First-principles data

compound  space group  case  functional  calculated E_g (direct) [eV]
SnGeO4(100) surface  P-421m  4.6 Å film  PBE0@PBE  5.080